Computed values

Calculations on the (010) surface of ZrTiSi4 (space group Amm2) (3.6 Å film) with PET-OMAD-S (machine-learned potential) yield a surface energy of 2.11 J/m2.
With PBEsol, we obtain for the Cd₂PI(112̄0) surface (space group P3m1, no. 156) (6.5 Å thin film) a surface energy of 0.28 J/m2.
With rVV10, we obtain for the orthorhombic Ti₃Sn(001) surface (9.4 Å thin film) (remark: doubtful: it includes the strain energy of another functional's geometry) a surface energy of 1.74 J/m2.
With PBE, we obtain for the Co₂PtAl(110) surface (space group Pmmm, no. 47) (8.5 Å thin film) (remark: doubtful: it includes the strain energy of another functional's geometry) a surface energy of 1.63 J/m2.
With PET-OMat-S (machine-learned potential), we obtain for the Al₅P₂As₂Sb(010) surface (space group Imm2, no. 44) (6.0 Å thin film) a surface energy of 0.73 J/m2.
With SevenNet-0+D3(BJ) (machine-learned potential), we obtain for the half-Heusler ScNiSb(110) surface (space group F4̄3m, no. 216) (8.5 Å thin film) a surface energy of 1.55 J/m2.
With PBE, we obtain for the MoSiC₂(112̄0) surface (space group R3m, no. 160) (4.7 Å thin film) a surface energy of 1.80 J/m2.
Calculations on the beta-disilver telluride(001) surface (3.8 Å thin film) with optB88-vdW (remark: doubtful: it includes the strain energy of another functional's geometry) yield a surface energy of 0.66 J/m2.